When Cs2GeBr4 [I4/mmm] is calculated with DFT (PBEsol), the G_VRH is 7.68 GPa, the aggregate Young's modulus Y (VRH) is 20.16 GPa, the C11 is 42.35 GPa, the C12 is 5.76 GPa and the C13 is 8.04 GPa. We ran SevenNet-l3i5+D3(BJ) (machine-learned potential) on the silver cadmium indium selenide AgCdInSe3 [Cm] (ordered, space group Cm, 57% unlike pairs) and found that its G_VRH is 11.10 GPa, its aggregate Young's modulus Y (VRH) is 30.97 GPa, its highest zone-center phonon frequency of the computed cell is 215.6 cm⁻¹, its E_rel (reference: Cm ordering, 71% unlike pairs) is 1.462 meV atom⁻¹, its Voigt-Reuss-Hill Poisson ratio ν_VRH is 0.395 and its longitudinal acoustic velocity (polycrystalline average) is 3.369 km/s. When CoAsO4 [C2/m] is calculated with rev-vdW-DF2, the G_VRH is 54.32 GPa, the aggregate Young's modulus Y (VRH) is 132.7 GPa, the total-energy difference E − E_P2/m is -1.53 meV atom⁻¹ and the Voigt-Reuss-Hill Poisson ratio ν_VRH is 0.222. We ran PET-MAD-S 1.6 (machine-learned potential) on Cd4Mg3S6Se [R3m] and found that its G_VRH is 16.84 GPa, its aggregate Young's modulus Y (VRH) is 46.02 GPa, its C11 is 85.54 GPa, its C12 is 45.78 GPa, its C13 is 40.27 GPa and its C33 is 93.22 GPa. When Fe5BGe2 [I4/mcm] is calculated with PET-OMat-S (machine-learned potential), the G_VRH is 61.68 GPa, the aggregate Young's modulus Y (VRH) is 159.5 GPa, the C11 is 237.7 GPa, the C12 is 114.1 GPa, the C13 is 59.56 GPa and the C33 is 221.4 GPa. We ran MACE-MPA-0 (machine-learned potential) on the Ca-Co-In compound CaCoIn [Pnma] (lattice parameters set to CaRhIn values) and found that its G_VRH is 23.21 GPa, its aggregate Young's modulus Y (VRH) is 58.29 GPa, its Voigt-Reuss-Hill Poisson ratio ν_VRH is 0.256, its longitudinal acoustic velocity (polycrystalline average) is 3.663 km/s, its polycrystalline shear wave velocity is 2.098 km/s and its Debye characteristic temperature from elastic data is 246.0 K. When Ge3H10Cl2N2O4 [P-1] is calculated with rVV10, the G_VRH is 4.53 GPa, the aggregate Young's modulus Y (VRH) is 12.42 GPa and the Voigt-Reuss-Hill Poisson ratio ν_VRH is 0.371. We ran EAM (force field) on the Ti-Ta compound Ti5Ta [P-62m] and found that its G_VRH is 31.31 GPa, its aggregate Young's modulus Y (VRH) is 85.75 GPa, its C11 is 144.4 GPa, its C12 is 104.1 GPa, its C13 is 69.45 GPa and its C33 is 210.9 GPa. When the Fr-K-Na-Bi compound FrKNaBi [P-3m1] (lattice parameters set to FrKNaSb values) is calculated with DFT (r2SCAN), the G_VRH is 7.97 GPa, the aggregate Young's modulus Y (VRH) is 19.88 GPa, the C11 is 29.51 GPa, the C12 is 9.60 GPa and the C13 is 8.43 GPa. We ran MACE-MPA-0 (machine-learned potential) on Co3Ni3Ge2Si4 [Pm] and found that its G_VRH is 52.73 GPa, its aggregate Young's modulus Y (VRH) is 143.7 GPa, its Voigt-Reuss-Hill Poisson ratio ν_VRH is 0.362, its longitudinal acoustic velocity (polycrystalline average) is 5.876 km/s, its polycrystalline shear wave velocity is 2.729 km/s and its Debye characteristic temperature from elastic data is 400.4 K. When the strontium thallium phosphide SrTl2P2 [P63/mmc] is calculated with PET-OMAD-S+D3(BJ) (machine-learned potential), the G_VRH is 19.32 GPa, the aggregate Young's modulus Y (VRH) is 51.44 GPa, the C11 is 92.37 GPa, the C12 is 30.80 GPa, the C13 is 30.65 GPa and the C33 is 87.70 GPa. We ran PET-OMat-S (machine-learned potential) on MgNi5Sn [P4/mmm] and found that its G_VRH is 43.52 GPa, its aggregate Young's modulus Y (VRH) is 117.5 GPa, its C11 is 147.4 GPa, its C12 is 120.6 GPa, its C13 is 113.0 GPa and its C33 is 189.8 GPa. When the La-Ni-Sn compound La2NiSn [Pnma] is calculated with SevenNet-0 (machine-learned potential) (remark: doubtful: it relaxed to a cell whose proportions differ from the given one's by over 8%), the G_VRH is 10.35 GPa, the aggregate Young's modulus Y (VRH) is 28.84 GPa, the Voigt-Reuss-Hill Poisson ratio ν_VRH is 0.393, the longitudinal acoustic velocity (polycrystalline average) is 2.966 km/s, the polycrystalline shear wave velocity is 1.245 km/s and the Debye characteristic temperature from elastic data is 137.6 K. When Sr3GeS [Pm-3m] is calculated with BEEF-vdW, the G_VRH is 19.98 GPa, the aggregate Young's modulus Y (VRH) is 48.81 GPa, the C11 is 77.96 GPa, the C12 is 4.89 GPa, the C44 is 13.01 GPa and the Voigt-Reuss-Hill Poisson ratio ν_VRH is 0.222. When the Ba-Ir-Sn compound BaIrSn [P4/nmm] is calculated with PET-MAD-S 1.6 (machine-learned potential), the G_VRH is 21.31 GPa, the aggregate Young's modulus Y (VRH) is 53.25 GPa, the C11 is 85.42 GPa, the C12 is 17.37 GPa, the C13 is 23.67 GPa and the C33 is 38.17 GPa. When C48H20I4 [P-1] is calculated with PET-MAD-S 1.6+D3(BJ) (machine-learned potential), the G_VRH is 4.51 GPa, the aggregate Young's modulus Y (VRH) is 11.81 GPa and the Voigt-Reuss-Hill Poisson ratio ν_VRH is 0.309. We ran EAM (force field) on the Ta-W compound TaW7 [Cmmm] and found that its G_VRH is 144.3 GPa, its aggregate Young's modulus Y (VRH) is 371.9 GPa, its total-energy difference E − E_Immm is -5.58 meV atom⁻¹, its Voigt-Reuss-Hill Poisson ratio ν_VRH is 0.288, its longitudinal acoustic velocity (polycrystalline average) is 5.059 km/s and its polycrystalline shear wave velocity is 2.758 km/s. When the Fe-Co-Ni compound FeCoNi2 [Imm2] is calculated with PET-OMat-S (machine-learned potential), the G_VRH is 87.87 GPa, the aggregate Young's modulus Y (VRH) is 221.2 GPa, the Voigt-Reuss-Hill Poisson ratio ν_VRH is 0.259, the longitudinal acoustic velocity (polycrystalline average) is 5.553 km/s, the polycrystalline shear wave velocity is 3.168 km/s and the Debye characteristic temperature from elastic data is 471.2 K. When M-YNbO4 is calculated with PET-OMat-S (machine-learned potential), the G_VRH is 54.08 GPa, the aggregate Young's modulus Y (VRH) is 142.8 GPa, the Voigt-Reuss-Hill Poisson ratio ν_VRH is 0.320, the longitudinal acoustic velocity (polycrystalline average) is 6.180 km/s, the polycrystalline shear wave velocity is 3.179 km/s and the Debye characteristic temperature from elastic data is 454.1 K. When the Co-Rh-Pt-Ni compound CoRhPtNi [Pmmm] is calculated with SevenNet-0 (machine-learned potential), the G_VRH is 83.71 GPa, the aggregate Young's modulus Y (VRH) is 225.2 GPa, the Voigt-Reuss-Hill Poisson ratio ν_VRH is 0.345, the longitudinal acoustic velocity (polycrystalline average) is 5.171 km/s, the polycrystalline shear wave velocity is 2.514 km/s and the Debye characteristic temperature from elastic data is 357.4 K. We ran SevenNet-0 (machine-learned potential) on the nickel tin silicide Ni12SnSi3 [P4/mmm] and found that its G_VRH is 57.62 GPa, its aggregate Young's modulus Y (VRH) is 156.9 GPa, its C11 is 250.8 GPa, its C12 is 164.0 GPa, its C13 is 158.3 GPa and its C33 is 243.6 GPa. We ran PET-OMAD-S (machine-learned potential) on the molybdenum tin carbide Mo2SnC [R3m] and found that its G_VRH is 52.85 GPa, its aggregate Young's modulus Y (VRH) is 143.6 GPa, its C11 is 251.5 GPa, its C12 is 131.1 GPa, its C13 is 125.7 GPa and its C33 is 255.8 GPa. We ran MACE-MPA-0 (machine-learned potential) on Sr2CuO2ClBr [I4mm] and found that its G_VRH is 28.55 GPa, its aggregate Young's modulus Y (VRH) is 71.65 GPa, its C11 is 127.7 GPa, its C12 is 54.01 GPa, its C13 is 27.25 GPa and its C33 is 43.31 GPa. When the iron gallium silicide Fe4Ga3Si [Im-3m] is calculated with MACE-MPA-0 (machine-learned potential), the G_VRH is 75.41 GPa, the aggregate Young's modulus Y (VRH) is 195.8 GPa, the C11 is 221.3 GPa, the C12 is 132.2 GPa, the C44 is 107.3 GPa and the Voigt-Reuss-Hill Poisson ratio ν_VRH is 0.298. We ran MACE-MPA-0 (machine-learned potential) on KLi2LaBr6 [R3] and found that its G_VRH is 4.76 GPa, its aggregate Young's modulus Y (VRH) is 12.84 GPa, its C11 is 24.52 GPa, its C12 is 16.15 GPa, its C13 is 6.97 GPa and its C33 is 20.16 GPa. We ran DFT (r2SCAN) on RuGaF6 [R-3] and found that its G_VRH is 38.52 GPa, its aggregate Young's modulus Y (VRH) is 91.02 GPa, its C11 is 87.14 GPa, its C12 is 0.35 GPa, its C13 is 43.66 GPa and its C33 is 113.5 GPa. We ran PET-OMat-S (machine-learned potential) on In6Se3S2 [R-3m] and found that its G_VRH is 15.72 GPa, its aggregate Young's modulus Y (VRH) is 41.05 GPa, its C11 is 61.57 GPa, its C12 is 25.06 GPa, its C13 is 26.00 GPa and its C33 is 43.77 GPa. When the zinc indium aluminum selenide Zn3InAlSe6 [R3] is calculated with MACE-MPA-0 (machine-learned potential), the G_VRH is 21.46 GPa, the aggregate Young's modulus Y (VRH) is 55.08 GPa, the C11 is 71.14 GPa, the C12 is 32.19 GPa, the C13 is 22.04 GPa and the C33 is 86.32 GPa. We ran PET-OMat-S (machine-learned potential) on the sodium lithium calcium iodide NaLiCa2I6 [R3] and found that its G_VRH is 7.23 GPa, its aggregate Young's modulus Y (VRH) is 18.84 GPa, its C11 is 24.05 GPa, its C12 is 11.02 GPa, its C13 is 11.82 GPa and its C33 is 26.63 GPa. When Cd5Zn2STe6 [Cm] is calculated with Stillinger-Weber (force field), the G_VRH is 22.44 GPa, the aggregate Young's modulus Y (VRH) is 58.48 GPa, the Voigt-Reuss-Hill Poisson ratio ν_VRH is 0.303, the longitudinal acoustic velocity (polycrystalline average) is 3.724 km/s, the polycrystalline shear wave velocity is 1.979 km/s and the Debye characteristic temperature from elastic data is 209.9 K. When the gallium aluminum nitride Ga5AlN6 [Pmm2] is calculated with DFT (r2SCAN), the G_VRH is 114.6 GPa, the aggregate Young's modulus Y (VRH) is 288.5 GPa, the Voigt-Reuss-Hill Poisson ratio ν_VRH is 0.258, the estimated Vickers hardness (empirical correlation) is 17.31 GPa and the longitudinal acoustic velocity (polycrystalline average) is 7.890 km/s. When the scandium manganese gold carbide Sc2MnAuC [P4/mmm] is calculated with PET-OMat-S (machine-learned potential) (remark: not the ground state), the G_VRH is 71.06 GPa, the aggregate Young's modulus Y (VRH) is 177.4 GPa, the C11 is 234.0 GPa, the C12 is 28.02 GPa, the C13 is 58.50 GPa and the C33 is 320.5 GPa.